formula  symmetry  case  theory  result
beta-Si3N4  P63/m  temperature: 300, bands: hse06, carriers: electrons, doping: 19  AMSET (r2SCAN's bands fitted to HSE06's, with spin-orbit coupling)  Fröhlich scattering rate for electrons in the pristine material at room temperature 5.7 per ps
Cu2PdSe4W  P-42m  temperature: 300, bands: hse06, carriers: electrons, doping: 19  AMSET (r2SCAN's bands fitted to HSE06's, with spin-orbit coupling)  Fröhlich scattering rate for electrons in the pristine material at room temperature 22.4 per ps; AMSET-predicted Seebeck coefficient α at room temperature for 10¹⁹ cm⁻³ electron doping -467 μV K⁻¹
Cu3NbPdTe4  P-43m  temperature: 300, bands: hse06, carriers: electrons, doping: 19  AMSET (r2SCAN's bands fitted to HSE06's, with spin-orbit coupling)  Fröhlich scattering rate for electrons in the pristine material at room temperature 9.5 per ps; AMSET-predicted Seebeck coefficient α at room temperature for 10¹⁹ cm⁻³ electron doping -507 μV K⁻¹